formula, system, method, remark, result
non-crystalline InGaZnO₄ formed by cooling at 270 kelvin per picosecond, "O atom (bonded to 1 In and 2 Ga at 1.82 to 2.30 Å), quenched, defect-free, sample ID 8", LAK on r2SCAN geometries, such values missed their lab check; a learned potential made the glass, ¹⁷O quadrupole coupling constant (C_Q) 5.31 MHz
a-InGaZnO (In:Ga:Zn = 2:3:1), "O atom (bonded to 2 Ga and 1 Zn; 3.07 Å from the defect) (the lower in coupling of 2 such) at an O vacancy holding one H (charge +1; as H on metal; the missing O was bonded to 1 In and 2 Ga; nearest metals Ga at 1.8 Å, In at 2.2 Å, Ga at 2.9 Å, Ga at 3.4 Å and Ga at 3.6 Å)", HSE06 on r2SCAN geometries, "such values missed their lab check; a learned potential made the glass; includes a lasting rearrangement of the glass; the sign means little, as η is near 1", ¹⁷O quadrupole coupling constant (C_Q) 5.09 MHz
amorphous In-Ga-Zn oxide (In:Ga:Zn = 3:1:2), "O atom (of a hydroxyl; neighbours In at 2.32 Å (which has 6 O), In at 2.34 Å (6 O), In at 2.36 Å (6 O); H at 0.972 Å; 0.97 Å from the defect) at interstitial H (charge +1; as a hydroxyl; nearest metals In at 2.6 Å, In at 2.6 Å, In at 2.7 Å, In at 3.1 Å and In at 3.3 Å)", HSE06 on r2SCAN geometries, such values missed their lab check; a learned potential made the glass, ¹⁷O quadrupole coupling constant (C_Q) -5.60 MHz; quadrupole asymmetry parameter η 0.48
amorphous InZnO_x (In/Zn = 2/1), "O atom (bonded to 3 In; 3.28 Å from the defect) at an O vacancy holding one H (charge +1; as H on metal; the missing O was bonded to 3 In; nearest metals In at 2.0 Å, In at 2.1 Å, In at 2.8 Å, In at 3.3 Å and In at 3.7 Å)", DFT-r2SCAN, such values missed their lab check; a learned potential made the glass, ¹⁷O quadrupole coupling constant (C_Q) 4.22 MHz; quadrupole asymmetry parameter η 0.70
a-InGaZnO (In:Ga:Zn = 2:2:1), "O atom (bonded to 2 In, 1 Ga and 1 Zn at 1.86 to 2.50 Å), quenched, defect-free, sample ID 8", r2SCAN with semicore states, such values missed their lab check; a learned potential made the glass, ¹⁷O quadrupole coupling constant (C_Q) 5.84 MHz
amorphous In-Ga-Zn oxide (In:Ga:Zn = 1:1:4), "O atom (bonded to 1 In and 3 Zn at 1.96 to 2.28 Å), defect-free, quenched sample 2", r2SCAN with semicore states, such values missed their lab check; a learned potential made the glass, ¹⁷O quadrupole coupling constant (C_Q) 4.10 MHz
a-InGaZnO (In:Ga:Zn = 1:2:1), "O atom (bonded to 3 Ga; 2.97 Å from the defect) at an O vacancy holding two H (charge 0; as two H on metals; the missing O was bonded to 1 In, 2 Ga and 1 Zn; nearest metals Ga at 1.8 Å, Ga at 2.1 Å, In at 2.1 Å, Zn at 2.6 Å and Zn at 3.6 Å)", LAK on r2SCAN geometries, such values missed their lab check; a learned potential made the glass, ¹⁷O quadrupole coupling constant (C_Q) 5.42 MHz
amorphous In-Ga-Zn oxide (In:Ga:Zn = 2:1:1), "O atom (bonded to 3 In and 1 Ga at 2.00 to 2.29 Å), defect-free, quenched sample 6", DFT-r2SCAN, such values missed their lab check; a learned potential made the glass, ¹⁷O quadrupole coupling constant (C_Q) 1.34 MHz; quadrupole asymmetry parameter η 0.73
a-InGaZnO (In:Ga:Zn = 4:1:1), "O atom (bonded to 4 In; 3.78 Å from the defect) at interstitial H (charge +1; as a hydroxyl; nearest metals In at 2.4 Å, In at 2.6 Å, In at 2.7 Å, Zn at 2.7 Å and In at 3.1 Å)", LAK on r2SCAN geometries, such values missed their lab check; a learned potential made the glass, ¹⁷O quadrupole coupling constant (C_Q) -1.34 MHz
a-InGaZnO (In:Ga:Zn = 1:3:2), "O atom (bonded to 2 Ga and 1 Zn; 3.31 Å from the defect) at interstitial H (charge +1; as a hydroxyl; nearest metals Zn at 2.4 Å, Zn at 2.5 Å, In at 2.6 Å, Ga at 2.6 Å and In at 2.7 Å)", HSE06 on r2SCAN geometries, such values missed their lab check; a learned potential made the glass, ¹⁷O quadrupole coupling constant (C_Q) 6.05 MHz
amorphous InGaO_x (In/Ga = 2/1), "O atom (bonded to 2 In and 2 Ga at 1.89 to 2.47 Å), quenched, defect-free, sample ID 1", LAK on r2SCAN geometries, "such values missed their lab check; a learned potential made the glass; the sign means little, as η is near 1", ¹⁷O quadrupole coupling constant (C_Q) -2.19 MHz
non-crystalline In₂O₃, "O atom (bonded to 3 In; to 4 In without the defect; 1.82 Å from the defect) at interstitial H (charge -1; as a hydroxyl; nearest metals In at 2.6 Å, In at 2.7 Å, In at 2.8 Å, In at 2.9 Å and In at 3.0 Å)", DFT-r2SCAN, "such values missed their lab check; a learned potential made the glass; metals trap two of the electrons, and in HSE06 such forms are almost never as stable as charge +1; includes a lasting rearrangement of the glass", ¹⁷O quadrupole coupling constant (C_Q) -2.53 MHz; quadrupole asymmetry parameter η 0.74
a-InGaZnO (In:Ga:Zn = 2:1:3), "O atom (bonded to 3 In; to 4 In without the defect; 2.44 Å from the defect) at interstitial H (charge -1; as H on metal; nearest metals In at 1.8 Å, In at 2.5 Å, In at 2.9 Å, In at 3.2 Å and Zn at 3.3 Å)", LAK on r2SCAN geometries, such values missed their lab check; a learned potential made the glass; usually not the lowest form at this charge, ¹⁷O quadrupole coupling constant (C_Q) 4.89 MHz
amorphous InZnO_x (In/Zn = 1/3), "O atom (bonded to 2 In and 2 Zn; 3.28 Å from the defect) at an O vacancy (charge 0; the missing O was bonded to 1 In and 3 Zn; nearest metals Zn at 1.8 Å, Zn at 1.8 Å, Zn at 1.8 Å, In at 2.2 Å and Zn at 3.1 Å)", LAK on r2SCAN geometries, such values missed their lab check; a learned potential made the glass; includes a lasting rearrangement of the glass, ¹⁷O quadrupole coupling constant (C_Q) 1.63 MHz
amorphous InZnO_x (In/Zn = 5/1), "O atom (bonded to 4 In at 2.17 to 2.31 Å) (the higher in coupling of 2 such), quenched, defect-free, sample ID 2", LAK on r2SCAN geometries, "such values missed their lab check; a learned potential made the glass; the sign means little, as η is near 1", ¹⁷O quadrupole coupling constant (C_Q) 1.69 MHz
a-InGaZnO (In:Ga:Zn = 2:1:2), "O atom (bonded to 3 In and 1 Zn at 2.00 to 2.61 Å), quenched, defect-free, sample ID 3", LAK on r2SCAN geometries, such values missed their lab check; a learned potential made the glass, ¹⁷O quadrupole coupling constant (C_Q) 2.96 MHz